Crystal & Space group & Case & Theory & Remark & A$_{iso}$(⁸⁹Y) [MHz] & Anisotropic ⁸⁹Y hyperfine parameter b (A∥ = a + 2b) [MHz] \\
\hline
cubic yttrium oxide & Ia-3 & H interstitial complexed with an Al-on-Y substitution, charge +2, spin 1/2, on the Y site with 6 O at a mean 2.28 Å, about C1 symmetry, nucleus: Y with 6 O at 2.23 to 2.37 Å, 2.25 Å from the atom with the most spin & PBEsol on HSE06 geometries & the isotropic part lacks core polarization & 7.26 & 0.13 \\